First-principles data

With r2SCAN+rVV10, we obtain for Sc7CBr12 [R3] an electron effective mass m* of 10.00 m0.
Calculations on Hf2O7Sc2 [C2/m, No. 12] with DFT-r2SCAN yield an average Sc Bader charge of 2.14 e, an average Hf Bader charge of 2.63 e and an average O Bader charge of -1.36 e.
Calculations on Cs2OsP2 [Ibam, No. 72] with r2SCAN+rVV10 yield an absorption cross section per unit volume of a small sphere in water from 400 to 700 nm of 7.1 μm²/μm³ and an absorption cross section per unit volume of a small sphere in water from 700 to 1350 nm of 7.6 μm²/μm³.
Calculations on Ca2FeRhSn4 [Amm2] with DFT-r2SCAN yield an E_form of -0.5 eV/atom.
Calculations on BiSn2Te4 [Fdd2] with r2SCAN+rVV10 yield a B_0 of 38 GPa.
With DFT-r2SCAN, we obtain for GeHf [Pnma, No. 62] an EFG tensor eigenvalue V_zz for Hf of -4.33 ×10²¹ V/m², an asymmetry parameter of the electric field gradient at Hf of 0.09, a Hf quadrupolar coupling magnitude of 353 MHz, a highest nuclear quadrupole resonance frequency of hafnium of 75.6 MHz, an EFG tensor eigenvalue V_zz for Ge of -6.41 ×10²¹ V/m² and an asymmetry parameter of the electric field gradient at Ge of 0.85.
With r2SCAN+U, we obtain for K2UI2Cl4 [C2/m] a valence-band effective DOS at room temperature of 6e+19 cm^-3, a splitting between the top valence band and the next same-spin band of 0.08 eV and an energy separation between the spin-up and spin-down valence-band maxima of 0.51 eV.
With DFT-r2SCAN, we obtain for ScHf2Pd3 [Imma] an E_form of -0.7 eV/atom.
Calculations on NdNi2Sb2 [P4/nmm, No. 129] with DFT-r2SCAN yield a mean atomic volume of 20 A^3/atom.
Calculations on NbRu4Zr5 [P4/mmm, No. 123] with DFT-r2SCAN yield a number of electrons in occupied 4d states per Zr atom of 2.9, an occupied Zr 4d band centre relative to E_F of -2.57 eV, a number of electrons in occupied 4d states per Nb atom of 4.3, an occupied Nb 4d band centre relative to E_F of -1.52 eV, a number of electrons in occupied 4d states per Ru atom of 7.4 and an occupied Ru 4d band centre relative to E_F of -2.68 eV.
Calculations on SrAcGaS4 [P21/m] with r2SCAN+rVV10 yield a number of electrons in occupied 4s states per Ga atom of 0.9, a normalized first moment of the occupied Ga 4s projected density of states about the VBM of -8.00 eV, a number of electrons in occupied 4p states per Ga atom of 1.8, a number of electrons in occupied 6d states per Ac atom of 1.7, a number of electrons in occupied 5f states per Ac atom of 0.5 and a normalized first moment of the occupied Ac 5f projected density of states about the VBM of -3.09 eV.
With DFT-r2SCAN, we obtain for Mn4S8Zn [F-43m, No. 216] a L* of 63, an a* (CIELAB colour) of 2, a CIELAB b* of -4 and a colour coordinate C* (CIELAB) of 4.
Calculations on PbAuO2 [P-1] with DFT-r2SCAN yield a mean atoms-in-molecules (AIM) basin volume for Pb of 22.7 Å^3, a mean atoms-in-molecules (AIM) basin volume for Au of 22.3 Å^3 and a mean atoms-in-molecules (AIM) basin volume for O of 12.2 Å^3.
Calculations on MgB4O7 (magnesium tetraborate) [Cmcm, No. 63] with DFT-r2SCAN yield a mean atoms-in-molecules (AIM) basin volume for Mg of 4.9 Å^3, a mean atoms-in-molecules (AIM) basin volume for B of 1.2 Å^3 and a mean atoms-in-molecules (AIM) basin volume for O of 11.6 Å^3.
Calculations on GdIn2Pd [Cmcm, No. 63] with DFT-r2SCAN yield an average Gd Bader charge of 1.50 e, an average Pd Bader charge of -1.18 e and an average In Bader charge of -0.16 e.
Calculations on Y5Rh2In [I4/mcm] with DFT-r2SCAN yield an E_form of -0.7 eV/atom.
Calculations on LiBeN [P21/c] with DFT-r2SCAN yield a number of electrons in occupied 2p states per N atom of 4.5 and a normalized first moment of the occupied N 2p projected density of states about the VBM of -2.13 eV.
Calculations on Au2InGe [R-3m] with DFT-r2SCAN yield a mean atomic volume of 21 A^3/atom.
Calculations on AuLa6Zn2 [Fmmm, No. 69] with DFT-r2SCAN yield a minimum lanthanum–zinc bond distance d_min of 3.19 Å and a minimum lanthanum–gold bond distance d_min of 3.23 Å.
Calculations on Cl8Ga2Pb3 [C2/m, No. 12] with r2SCAN+rVV10 yield a number of electrons in occupied 6s states per Pb atom of 2.0, a normalized first moment of the occupied Pb 6s projected density of states about the VBM of -6.90 eV, a number of electrons in occupied 6p states per Pb atom of 1.2, a number of electrons in occupied 4s states per Ga atom of 1.9, a normalized first moment of the occupied Ga 4s projected density of states about the VBM of -2.91 eV and a number of electrons in occupied 4p states per Ga atom of 0.8.
Calculations on CsCuO2Rb2 [Pnnm, No. 58] with r2SCAN+rVV10 shifted to the HSE06 gap yield an absorption threshold for vertical transitions at α = 1 μm⁻¹ of 3.30 eV, a calculated absorption onset energy minus bandgap of 0.25 eV, an absorption threshold for vertical transitions at α = 10 μm⁻¹ of 4.26 eV, a direct optical absorption coefficient α at λ = 589 nm of 0.00 per μm and a limiting efficiency of a 0.5-micrometre-thick solar cell based on the direct absorption spectrum of 2.0 %.
With DFT-r2SCAN, we obtain for Cu6F19Sr4 [I23, No. 197] an E_form of -2.8 eV/atom.
Calculations on MgMnRhPt [F-43m] with DFT-r2SCAN yield a mean atomic volume of 15 A^3/atom.
With DFT-r2SCAN, we obtain for CoCrMnSi [F-43m, No. 216] a number of electrons in occupied 3p states per Si atom of 3.2 and an occupied Si 3p band centre relative to E_F of -4.59 eV.